LuTeH (space group P-6m2) | PET-OMat-S (machine-learned potential) | formation energy -1.06 eV per atom
Ca2RhAuN (space group P4/mmm) | PBEsol | bulk modulus 90 GPa